First-principles data

Q: What does PET-OMAD-S (machine-learned potential) give for Ta3NbS10 [P1]?
A: The transverse speed of sound in a polycrystal is 2.334 km/s and the elastic Debye temperature is 281.4 K.

Task: estimate the r2SCAN result for the (100) surface of Sc2FeAl4Ge2 [I4/mmm] (4.0 Å film).
Answer: surface energy 1.4 J/m2